Calculations on a defect pair of a Mn atom occupying a Ga lattice site and a Sc atom occupying a Ga lattice site (Mn_Ga–Sc_Ga) in wurtzite gallium nitride in P63mc (charge 0, spin 2, about Cs symmetry, nucleus: Ga with 4 N at 1.94 to 1.96 Å, 3.12 Å from the atom with the most spin, mean of 2 alike) with HSE06 (remark: the isotropic part lacks core polarization) yield a ⁶⁹Ga isotropic hyperfine coupling of 9.91 MHz and a ⁶⁹Ga anisotropic hyperfine parameter b (A∥ = a + 2b) of 0.72 MHz.